## the reaction CH3OH* → CH3* + OH* on Ir(211) precovered with 1.6 (EtCp) per nm², 1.82 nm² cell
optB88-vdW//rev-vdW-DF2 results
remark: the same calculation in rev-vdW-DF2 missed its lab check on clean surfaces' barriers
activation energy from the adsorbed reactant: 1.36 eV
reverse E_a relative to isolated adsorbed products: 2.43 eV
energy of the activated complex relative to the reactant in the gas phase: 0.54 eV

## SiI3OC(CH3)(CHC(CH3)(O))* → SiI2OC(CH3)(CHC(CH3)(O))* + I* on Co/Si-terminated CoSi2(110)
RPBE//rev-vdW-DF2 results
remark: a lower, chelated state may have been missed; the saddle has no imaginary mode on a rigid slab; the reactant is unbound in this method, so this means little
activation energy from the adsorbed reactant: 0.44 eV

## the reaction SiF2* → SiF* + F* on Si/Ti-terminated C54-TiSi2(131) (axes a < b < c)
r2SCAN+rVV10//rev-vdW-DF2 results
remark: the same calculation in rev-vdW-DF2 missed its lab check
activation energy from the adsorbed reactant: 0.09 eV
energy of the activated complex relative to the reactant in the gas phase: -2.90 eV

## surface reaction Mo(CH2CHCHCH2)3_ads → Mo(CH2CHCHCH2)2_ads + CH2CHCHCH2_ads on Mo(110) with a H precoverage of 11.4 × 10¹⁴ atoms/cm², supercell area of 1.75 nm²
RPBE//rev-vdW-DF2 results
remark: the barrier may be far too high, as the path may not begin at the reactant's lowest pose; the reactant is unbound in this method, so this means little
activation energy from the adsorbed reactant: 1.56 eV

## CH3CO(ads) → CH2CO(ads) + H(ads) on the Pt(111) surface
optB88-vdW//rev-vdW-DF2 results
remark: the same calculation in rev-vdW-DF2 missed its lab check
activation energy from the adsorbed reactant: 1.05 eV

## the reaction Ni(CO)2* → Ni(CO)* + CO* on Al-terminated NiAl(100)
r2SCAN+rVV10//rev-vdW-DF2 results
remark: the same calculation in rev-vdW-DF2 missed its lab check
activation energy from the adsorbed reactant: 0.92 eV

## Ru(acac)3(ads) → Ru(CH3C(O)CHC(CH2)O)(acac)2(ads) + H(ads) on CO-precovered Ru(10-15) (5.9 CO/nm²), 1.69 nm² cell, acac: acetylacetonate
RPBE//rev-vdW-DF2 results
remark: the reactant is unbound in this method, so this means little
activation energy from the adsorbed reactant: 0.02 eV

## reaction cyclo[CH2CH2CH2CHCHCH]* → chd* + H* on Al/Ru-terminated RuAl(110), chd: 1,3-cyclohexadiene
r2SCAN+rVV10//rev-vdW-DF2 results
remark: the same calculation in rev-vdW-DF2 missed its lab check; the slab's lower magnetic state isn't used
activation energy from the adsorbed reactant: 0.20 eV